Calculated properties

- Ga4PAsSb2 (R3m), neutral P vacancy, 32-atom cell, from the pure elements: SevenNet-l3i5 (machine-learned potential) (remark: doubtful: a label or description may not fit the structure that was computed) defect formation enthalpy ΔH_f 1.72 eV